| compound | space group | method | remark | highest zone-center phonon frequency [cm⁻¹] |
|---|---|---|---|---|
| Sc2In2AlN5 | R3m | MACE-MPA-0 (machine-learned potential) | without LO-TO splitting | 599 |